HSE06 on r2SCAN geometries predicts that a Ga atom (neighbours O at 1.86, 1.87, 1.88 and 1.94 Å; nearest metal Ga at 2.81 Å; 1.96 Å from the defect) at an O vacancy (charge +1; the missing O was bonded to 1 In and 2 Ga; nearest metals Ga at 1.9 Å, Ga at 2.0 Å, In at 2.5 Å, In at 2.9 Å and Ga at 3.2 Å) in In-Ga-O in the amorphous phase (In:Ga at. ratio 1:1) (remark: a learned potential made the glass; it may ionize in a larger cell; this form is never the stable one in HSE06) has a net s spin on the atom (in its PAW sphere) of 0.013 electrons, a net p spin on the atom (in its PAW sphere) of 0.028 electrons and a net d spin on the atom (in its PAW sphere) of 0.014 electrons. ωB97M-V//ωB97X-D3(BJ) gives SiH(OH)⁺ → SiH⁺ + OH (gas phase) (remark: not checked against measurements) a dissociation energy at 0 K of 4.19 eV. DFT-r2SCAN predicts that a Mg–C defect pair (Mg_{Si}–C_{Si}) in alpha-quartz silicon(IV) oxide (charge state -2) has a Bader charge of O (one atom 3.0 Å from the defect's centre) of -1.58 e, a Bader charge of Si (one atom 3.2 Å from the defect's centre) of 3.23 e, a Bader charge of O (one atom 3.3 Å from the defect's centre) of -1.62 e, a Bader charge of Si (one atom 3.5 Å from the defect's centre) of 3.22 e, a Bader charge of Si (one atom 3.6 Å from the defect's centre) of 3.21 e and a Bader charge of Si (one atom 3.8 Å from the defect's centre) of 3.22 e. DFT-HSE06 predicts that a Ta interstitial defect in β-trisilicon tetranitride (P63/m, No. 176) (charge 0, spin 1/2, about S6 symmetry, nucleus: Ta with 6 N at 2.44 Å and 6 Si at 2.76 Å, part of the defect and with the most spin) (remark: transition-metal guests' couplings missed their lab check; much of the isotropic part may be the PAW potential's error; the PAW potential made test molecules' isotropic parts too large; the orbital term is left out, and may be large; the isotropic part lacks core polarization; in a test radical the isotropic part was over 25% off the all-electron value) has an isotropic ¹⁸¹Ta hyperfine coupling a of 1794 MHz. PBEsol + Landauer transport predicts that C at the Σ17 (410)[001] symmetric tilt grain boundary in fcc Cu (interstitially segregated, 1.26 solute atoms per square nanometre) (remark: the same calculation in r2SCAN missed its lab check on pure metals' clean boundaries; may not be converged) has a specific resistance added to the clean boundary's of 0.162 fΩ m², a specific resistance of 0.290 fΩ m², a mean electron reflection probability of 24.8 % and a Landauer conductance per area of 0.8570 ×10¹⁵ S/m². rev-vdW-DF2 predicts that one Pd atom filling a single Ti vacancy 4.7 Å beneath the Si-terminated (111) facet of TiSi2 (C54) (lattice parameters a < b < c) (remark: the clean surface is partly reconstructed) has a height of Pd above the clean surface's top atoms of -4.79 Å, a displacement of Pd from the lattice site of 0.10 Å, a distance from Pd to the nearest Si of 2.53 Å, a Bader charge of Pd of -0.63 e and a largest displacement of a host atom of 0.16 Å. RPBE//rev-vdW-DF2 gives the reaction CH3CH* → CH3* + CH* on Al-terminated Al3Ti(110) an activation barrier from the adsorbed reactant of 1.39 eV. HSE06 ΔSCF on r2SCAN geometries predicts that a Zn atom (neighbours O at 1.95, 1.98 and 2.08 Å; H at 1.75 Å; nearest metal Zn at 2.80 Å; 1.75 Å from the defect) at interstitial H (charge -1; as H on metal; nearest metals Zn at 1.7 Å, Zn at 1.8 Å, Zn at 2.7 Å, Zn at 3.1 Å and Zn at 3.2 Å) in amorphous oxide with a metal composition of In:Ga:Zn = 5:1:6 (remark: not checked against measurements; a learned potential made the glass; usually not the lowest form at this charge; without the cell's charged background, about 0.2 eV higher per unit of positive charge) has a core-level Zn 2p binding-energy shift (relative to its element's mean in the defect-free film) of 0.03 eV. HSE06 on r2SCAN geometries gives an O atom (bonded to 1 In, 1 Ga and 1 Zn; 3.63 Å from the defect) at an O vacancy holding one H (charge +1; as H on metal; the missing O was bonded to 2 Ga and 1 Zn; nearest metals Ga at 1.9 Å, Zn at 2.7 Å, Ga at 3.1 Å, Zn at 3.2 Å and Ga at 3.3 Å) in low-density non-crystalline InGaZnO4 (mass density 5.24 g/cm³) (remark: such values missed their lab check; a learned potential made the glass) a quadrupole coupling C_Q of ¹⁷O of 6.38 MHz. r2SCAN+rVV10 gives MeNH2 adsorbed on Si(100)-(2×1), with one OH and one H on each dimer, and every OH on the same side of the row (molecular adsorbate, areal density 0.85 nm⁻²) a shortest hydrogen bond (O-H···N, from the surface's H to the acceptor) of 1.59 Å, a largest change in C-H bond length on adsorption of -0.008 Å, a largest change in N-H bond length on adsorption of 0.007 Å and a largest change in C-N bond length on adsorption of 0.005 Å. rev-vdW-DF2 predicts that POF3 adsorbed on Rh(211) (remark: this method missed its lab check; some starts fell apart, so it may be short-lived) has an adsorption energy (negative if bound) of -0.86 eV and a formation energy (against H2O(g), PH3(g), HF(g) and H2(g)) of -2.60 eV. r2SCAN+rVV10 with HSE06 band edges predicts that a Sb atom occupying a P lattice site in InP (indium monophosphide) (under the most favourable growth conditions for the dopant, Δμ_Sb = 0 eV and Δμ_P = -0.3 eV relative to the elemental phases) (remark: not checked against measurements) has a formation energy with Fermi level at valence band top (charge 0) of 0.38 eV and a formation energy with Fermi level in mid gap of 0.38 eV. r2SCAN on r2SCAN+rVV10 geometries gives a Cl atom (bonded to Al, and to Al of the surface) of intact adsorbed AlMe2Cl on amorphous Al2O3 bearing 7.2 fluorine atoms per square nanometer (surface concentration Γ = 0.90 nm⁻²) (remark: one small patch, and a learned potential made the glass; the surface is metastable, as it has a lower form; a bond of the surface opens) a Bader charge of Cl (ground state) of -0.83 e, a Bader charge of Cl (with the core hole, counting its charge) of -0.03 e and an adsorbate's gain of Bader electrons with the core hole (which overstates the charge transfer) of 0.11. RPBE//rev-vdW-DF2 gives the reaction HMe-amd* → Me-amd* + H* on Al/Ni-terminated NiAl(110) (HMe-amd: N,N'-dimethylacetamidine, Me-amd: N,N'-dimethylacetamidinate) (remark: the reactant is unbound in this method, so this means little) an activation barrier from the adsorbed reactant of 0.16 eV. r2SCAN + T-matrix and Boltzmann transport gives an Au atom occupying a C lattice site in 4H-carborundum (P63mc, No. 186) (4H polytype, C(h) site, q = +3, no phonon-carrier scattering, directionally averaged) (remark: this method missed its lab check on dopants that give free carriers; the defect's scattering is probably a little low) a threshold defect concentration (lowering the lattice thermal conductivity at 300 K by 10%) of 1.5e+18 cm⁻³ and a threshold defect concentration (lowering the lattice thermal conductivity at 300 K by 50%) of 3.5e+19 cm⁻³. ωB97M-V//r2SCAN+rVV10 predicts that the reaction ZnCl2(N2H4)2* + 2 H* (on O) → Zn vacancy holding 2 H + ZnCl2(N2H4)2(g) at a top Zn atom (originally bonded to 3 O) on bare (10-10) surface of wurtzite ZnO (surface area of 1.34 nm² per cell) (remark: not checked against measurements; a state may be metastable; the last uptake includes an O atom's return to its site) has a desorption energy of the etch product of 3.61 eV. r2SCAN+rVV10 predicts that the etch step (*Ge)(*GeH)(*Si)SiH + H2O(g) → (*Ge)(*GeH)SiH(OH) + *SiH (H2O breaking the Si-Si back bond) on Si0.5Ge0.5(100)-(2×1), with one H on each dimer atom (at the Si that starts bonded to H at 1.49, Si at 2.36, Ge at 2.40 and Ge at 2.45 Å, whose 2.36 Å bond breaks, 1.22 nm² cell) (remark: one random arrangement of the alloy) has a change in the cell's outward dipole (at the transition state, from the surface before the step) of 0.22 e Å, a Hirshfeld charge of the reacting O atom (at the transition state) of -0.14 e, a Hirshfeld charge of the reacting H atom (at the transition state) of 0.08 e and a change in the cell's outward dipole (with the products adsorbed, from the surface before the step) of 0.17 e Å. scalar-relativistic r2SCAN gives an isolated pair of neutral Mn and Pb atoms (lowest electronic state found, head-on collision, by centre-of-mass energy) (remark: not checked against measurements; lacks spin-orbit coupling, which matters here) a distance of closest approach (at 1 eV) of 2.017 Å, a distance of closest approach (at 3 eV) of 1.903 Å, a distance of closest approach (at 10 eV) of 1.694 Å, a distance of closest approach (at 30 eV) of 1.450 Å and a distance of closest approach (at 100 eV) of 1.158 Å. PBEsol ΔSCF on r2SCAN+rVV10 geometries predicts that a Cl atom (bonded to Nb, and to Ru of the surface; one of 4 alike) of intact adsorbed NbCl5 on bare RuAl(110) (coverage 1.00 per nm²) (remark: not checked against measurements; at best metastable, as a reacted form is lower) has a core-level Cl 2p3/2 binding-energy shift (relative to Cl bonded to Nb in gaseous NbCl5, 2.27 Å from its heavy neighbour, after adding the adsorbate-free surface's work function) of -2.62 eV. DFT-r2SCAN predicts that zinc-blende SiC (3C, F-43m) containing 4.5×10²⁰ Bi atoms/cm³ in place of 0.926% of the C atoms (periodic charge-neutral doping, pristine r2SCAN lattice constants, SOC not included) (remark: not checked against measurements) has a dopant scattering potential for electrons (rms matrix element times cell volume, between states 1.44 Å⁻¹ apart and 0.00 eV from the band edge) of 190 eV Å³. RPBE//rev-vdW-DF2 predicts that the reaction CH3CCH3* → CH3CCH2* + H* on Ni/Si-terminated NiSi(111) (remark: not checked against measurements) has a reaction energy (each species adsorbed separately) of -0.97 eV. ωB97M-V//ωB97X-D3(BJ) predicts that gaseous CCl3O (name: trichloromethoxy radical) has a O 2p share of the extra electron's orbital in the relaxed anion of 53 %, a Cl 3p share of the extra electron's orbital in the relaxed anion of 46 % and a root-mean-square radius of the extra electron's orbital in the relaxed anion of 1.8 Å. harmonic transition-state theory on rev-vdW-DF2 predicts that acac_ad + H2O_ad → Hacac_ad + OH_ad on the (0001) surface of Ru (Hacac: acetylacetone (enol), acac: acetylacetonate) (remark: this method missed its lab check on barriers) has a log10 of the forward rate constant in s⁻¹ (200 °C, per site at unit coverages) of 10.8, a log10 of the forward rate constant in s⁻¹ (300 °C, per site at unit coverages) of 11.0, a log10 of the forward rate constant in s⁻¹ (400 °C, per site at unit coverages) of 11.0 and a log10 of the backward rate constant in s⁻¹ (300 °C, per site at unit coverages) of 12.4. PW6B95-D3(BJ)//ωB97X-D3(BJ) gives an intermediate complex in the ligand exchange Al(C2H5)3 + AlH3 → AlH(C2H5)2 + AlH2(C2H5) in the gas phase (spin singlet, original and newly formed bonds coexisting) (remark: not checked against measurements) an enthalpy at 298 K relative to the separated reactants of -129.3 kJ/mol.